First-principles data

Ba4ZrTa2RuO12 (R-3m, no. 166) / BEEF-vdW (remark: doubtful) / hole eff. mass (directional harmonic avg.): 8.325 m₀